{"formula": "HfZrS3Te", "sg": "P3m1", "xc": "PET-MAD-S 1.6 (machine-learned potential)", "remark": "doubtful: it includes the strain energy of another functional's geometry", "formation energy [eV per atom]": -1.63}
{"formula": "NbTa2C2", "sg": "C2/c", "xc": "r²SCAN", "formation energy [eV per atom]": -0.69}
{"formula": "HfZrSc2Ga4Sb4", "sg": "I4mm", "xc": "r2SCAN-L", "formation energy [eV per atom]": -0.45}
{"formula": "AgCu5O2", "sg": "Cm", "xc": "r²SCAN", "formation energy [eV per atom]": -0.23}